{"formula": "rhombohedral K4CrPtF12", "sg": "R-3m", "xc": "r2SCAN", "mean atomic volume [Å3/atom]": 15}
{"formula": "Pb2SnTiO6", "sg": "R3m", "xc": "HSE06", "calculated E_g (direct) [eV]": 4.241}
{"formula": "orthorhombic VSnS4", "sg": "Cmmm", "case": "1 GPa", "xc": "PBEsol", "first-shell V bond distance (max.) [Å]": 2.349, "ΔV/V_0 [%]": -1.114}
{"formula": "hexagonal CdIn", "sg": "P-6m2", "xc": "PW91", "mean atomic volume [Å3/atom]": 25}
{"formula": "cubic Ta", "sg": "Im-3m", "xc": "r2SCAN", "bulk modulus K [GPa]": 203, "measured": "bulk modulus 191 GPa (bcc)"}
{"formula": "Ba2SrTi3O9", "sg": "P3m1", "xc": "r2SCAN", "remark": "doubtful: it includes the strain energy of another functional's geometry", "E_f [eV atom⁻¹]": -3.4}
{"formula": "trigonal Cr2Nb2C3Si", "sg": "P3m1", "case": "biaxially strained by +0.5% in the (0001) plane", "xc": "LDA", "DOS near E_F (about ±0.4 eV) [states/eV per atom]": 0.735, "spin polarization near E_F [%]": 14.37, "largest local magnetic moment (spin contribution) [μ_B]": 1.142, "strain energy E_s [meV per atom]": 0.555, "mean in-plane stress (negative in compression) [GPa]": 1.885}
{"formula": "rhombohedral MgSiN2", "sg": "R-3m", "xc": "revPBE", "calculated band-gap energy [eV]": 4.2, "measured": "MgSiN2 (Pna21): band gap 5.6 eV (X-ray emission and absorption)"}